Computed values

monoclinic ordered In₀.₇₅Ga₀.₂₅N in Cm
functional: hybrid DFT (HSE06)
energy of formation: -0.04 eV per atom

triclinic CaCuInTe₃ in P1
functional: r2SCAN+rVV10
energy of formation: -0.74 eV per atom

cubic ordered Mg₀.₇₅Zn₀.₂₅Se in P-43m
functional: r2SCANh
energy of formation: -1.34 eV per atom

trigonal Li₂MgO₂ in P-3m1
functional: DFT (r2SCAN)
energy of formation: -2.36 eV per atom

tetragonal NaTlTe in P4/nmm
functional: HSE06+D3
energy of formation: -0.65 eV per atom

Hf2Pd in I4/mmm
functional: DFT (r2SCAN)
energy of formation: -0.51 eV per atom

tetragonal Ba₄Sc₃O₁₀ in I4/mmm
functional: DFT (r2SCAN)
energy of formation: -3.03 eV per atom

orthorhombic Ti₂ZnO in Cmcm
functional: DFT (r2SCAN)
energy of formation: -1.48 eV per atom

Ga in C2/c
functional: DFT (r2SCAN)
energy of formation: 0.08 eV per atom

TbFe4Al8 in I4/mmm
functional: DFT (r2SCAN)
energy of formation: -0.38 eV per atom

tetragonal CuGa₃P₂Se₂ in P-4m2
functional: hybrid DFT (HSE06)
energy of formation: -0.57 eV per atom

trigonal Sr₂RhC₂ in P-3m1
functional: DFT (r2SCAN)
energy of formation: -0.29 eV per atom